oxygen at a Σ5 coincidence-site-lattice symmetric tilt boundary in fcc Al, (210) plane and [001] tilt axis, interstitial impurity, 5.61 impurity atoms per nm²; r²SCAN (remark: the solute changed the boundary's structure); shortest O-Al distance 1.86 Å; expansion normal to the boundary, relative to the clean one 0.18 Å